silicon substituting for cobalt at the coincidence interface of B20-structure CoSi(001) with titanium (0001), substituting for Co 0.4 Å from the interface plane, one antisite atom per 1.15 nm², matched at 6:15 surface cells, rotated by 0°, Ti strained by 3.4% and -0.5% by r²SCAN (remark: not checked against measurements; an idealized interface, with no sites tried inside the Ti; the partner has distorted; r2SCAN probably overstates its magnetism; a lower, rearranged form isn't counted; may not be fully relaxed; the host has moments that may be an artifact; the interface was relaxed in a higher electronic state) => solute segregation energy, referenced to a substitutional site in bulk CoSi (negative values favour segregation) -1.62 eV
Mn substituting for Co at the coincidence interface of B20 CoSi(001) with O-terminated α-quartz SiO2(0001), one solute atom per 1.54 nm², matched at 8:7 surface cells, rotated by 0°, SiO2 strained by 2.9% and 1.8% by PBEsol (remark: not checked against measurements; an idealized interface, with no sites tried inside the SiO2; the partner has distorted; the host has moments that may be an artifact; the interface was relaxed in a higher electronic state) => ΔE_seg for the lowest-energy segregation site, bulk CoSi substitutional reference (negative = attractive) -0.82 eV